First-principles data

InSeO3F [P-1], (001) surface, 13.0 Å film | HSE06 | electron affinity: 3.38 eV
tantalum monoboride (TaB) [P21/m, no. 11] | PBEsol | density of states within about 0.4 eV of the Fermi level: 0.217 states/eV per atom
CrCo5 [Cm, no. 8], (010) surface, t_film = 6.2 Å | PBEsol (remark: doubtful: the cells may be in different spin or electronic states, so their differences needn't come from the stated change) | spin polarisation near the Fermi level: -28.33 % | largest spin moment on one atom: 1.766 μB
molybdenum tetrabromide (MoBr4) [C2/m, no. 12] | r²SCAN+rVV10 | computed gap between filled and empty levels: 0.000 eV